Simulation summary

CoAgCu3 in Imm2
functional: EAM (force field)
remark: doubtful: it relaxed to a cell whose proportions differ from the given one's by over 8%
volume: 13.1 Å³ per atom